Calculated properties

At the DFT-HSE06 level, Ag2KO4P [#121] shows a calculated lowest direct band-gap energy E_dir of 3.556 eV.